Simulation summary

cubic indium oxide, Zn_In-H_i, charge +1, spin 1/2, on the In site with 6 O at a mean 2.19 Å, about C1 symmetry, nucleus: In with 6 O at 2.14 to 2.21 Å, 2.16 Å from the atom with the most spin; r2SCAN on HSE06 geometries (remark: the isotropic part lacks core polarization); indium-115 isotropic HFC constant -121 MHz; b(¹¹⁵In) (A∥ = a + 2b) -3.29 MHz
InGaZnO4 (IGZO) in P2/m, Al_Ga-V_Ga, Ga and Zn ordered in rows, charge -2, spin 1/2, about Cs symmetry, nucleus: In with 6 O at 2.16 to 2.24 Å, 3.08 Å from the atom with the most spin; DD-PBE0 on HSE06 geometries (remark: the isotropic part lacks core polarization); indium-115 isotropic HFC constant -14.8 MHz; b(¹¹⁵In) (A∥ = a + 2b) -0.66 MHz